compound, space group, case, theory, remark, result
ZrTiSi2, Pmn21, "(100) surface, 9.3 Å film", DFT-PBE, -, surface energy 1.8 J/m2
Sr2GaTaO6 (strontium gallium tantalate), I4/m, -, SevenNet-0 (machine-learned potential), -, formation energy -2.8 eV/atom
In2MnFeO6, P-6m2, "substitutional Sn impurity at the In site (Sn_In), site fraction 1/6", hybrid DFT (HSE06), not the ground state, net spin moment of the cell 26.22 μB; largest spin moment on one atom 3.847 μB
CdZnTe2(010) surface, Cm, 11.1 Å thick film, DFT (r2SCAN), -, mean distance to the nearest neighbour 2.666 Å; distance between the film's outermost nuclei 9.474 Å; shortest distance between two atoms 2.582 Å